First-principles data

Compound  Space group  Theory  Remark  Enthalpy of mixing ΔH_mix from the Ibam end members ZnSiO3 and MgSiO3 [meV per atom]
ZnMgSi2O6  I222  HSE06  doubtful: it includes the strain energy of another functional's geometry  -3.702
Zn3MgSi4O12  C2  HSE12s  doubtful: it includes the strain energy of another functional's geometry  -1.712